{"formula": "CaPdBr6", "sg": "R-3", "xc": "PW91", "hole conductivity effective mass (directional harmonic mean) [mₑ]": 2.947}